r2SCAN run on CaNTl (P4/nmm) finished: density of states within about 0.2 eV of the Fermi level = 0.137 states/eV per atom, shear modulus (Hill average) = 38.93 GPa, Young's modulus (Hill average) = 97.21 GPa, elastic constant C11 = 118.6 GPa, elastic constant C12 = 31.33 GPa, elastic constant C13 = 42.03 GPa